Within WC, GaHfSc2 in P4/mmm, tetragonal (remark: doubtful) is found to have a mean carrier speed at the Fermi energy of 2.737 10⁵ m/s.

Al3IrMg2 in R-3m, rhombohedral was studied in MS-B86bl, where its N(E) within ~0.4 eV of E_F equals 0.364 states/eV per atom.

the BiLa2Te(11-20) surface in R-3m, rhombohedral (film thickness 9.2 Å) was studied in PBEsol, where its calculated band gap E_g equals 0.00 eV.

The (010) surface of Ca3Cu2O5 in Immm (3.8 Å film) was studied in optPBE-vdW, where its N(E) within ~0.2 eV of E_F equals 0.549 states/eV per atom.

Within PBEsol, Sc at the Sn position (ScSn) in Sn2La2O7 pyrochlore (site fraction 1/8) (remark: doubtful: the moment doesn't fit the electron count, so bands are partly filled on this k-mesh) is found to have a calculated maximum bandgap in the neighbourhood of the Fermi energy of 3.017 eV and a calculated gap between the highest occupied and lowest unoccupied levels of 0.000 eV. Experimentally, undoped Sn2La2O7 (pyrochlore, Fd-3m) has a band gap of 4.3 eV.

Within PET-OMat-S (machine-learned potential), a neutral Ni vacancy (VNi) (10-fold site) in Ni9Nb2La in C2/m, monoclinic (36-atom supercell, elemental reference states) is found to have a defect formation enthalpy ΔH_f of 1.79 eV.

Within SG4, the neutral H interstitial (H(i)) in GaAu4Ba2Ge3 in P-4m2, tetragonal (supercell size: 30 atoms) (remark: doubtful: the average over energy may be far from the value at the Fermi level itself, and can even change the other way) is found to have a N(E) within ~0.4 eV of E_F of 0.449 states/eV per atom.

Within PBEsol, LuScS3 in Pnma, orthorhombic is found to have a m_e* of 0.91 m_0.

Within PBEsol, a neutral Ru vacancy (VRu) (site 2 of 3) in Ru3TiP2 in Pmc21, orthorhombic (24-atom supercell, elemental reference states) is found to have a defect formation enthalpy ΔH_f of 2.06 eV.

Within r2SCAN, Sn at the As position (SnAs) (next to 1 As and 3 Re) in Re3As7 in Im-3m, cubic (site fraction 1/28) is found to have a substitution energy E_sub of -0.20 eV.

Within PET-OMat-S (machine-learned potential), MnRhTe in F-43m is found to have a ΔH_f of -0.24 eV atom⁻¹.

Within r2SCAN+SOC, the RhTi2Si2(100) surface in P4/mbm, tetragonal (film thickness 9.1 Å) is found to have an E_surf of 2.35 J/m².

Within TASK, Ni at the Ga position (NiGa) in TlSe-type GaInTe2 in I4/mcm, tetragonal (site fraction 1/8) (remark: doubtful: the moment doesn't fit the electron count, so bands are partly filled on this k-mesh) is found to have a M_tot per cell of 2.182 Bohr magnetons and a largest local magnetic moment (spin contribution) of 1.224 Bohr magnetons.

Within r2SCAN, Se at the Cl position (SeCl) (next to 1 Au) in double perovskite AuAgCs2Cl6 in I4/mmm, tetragonal (site fraction 1/18) is found to have an a of 7.315 Å, a unit cell dimension c of 11.17 Å, an avg. dopant–NN distance of 2.445 Å and a relative variation of the volume per atom of 0.917 %.

CsHg2GaTe4 in I222 was studied in r2SCAN, where its a equals 7.210 Å, its unit-cell parameter b equals 9.120 Å and its unit cell dimension c equals 9.762 Å.

N at the O position (NO) (site 4 of 6) in Al4GeSiO10 in Amm2, orthorhombic (site fraction 1/30) was studied in PBEsol+D3 (remark: doubtful), where its calculated maximum bandgap in the neighbourhood of the Fermi energy equals 2.453 eV.